Formula & System & Theory & Remark & Reaction energy with each species adsorbed separately [eV] \\
\hline
splitting of adsorbed CO into adsorbed carbon and oxygen atoms on the (110) surface of molybdenum already carrying 10.7 oxygen atoms per square nanometer & 1.12 nm² cell & RPBE//rev-vdW-DF2 & not checked against measurements; the layer has a lower arrangement that the search missed & -0.89 \\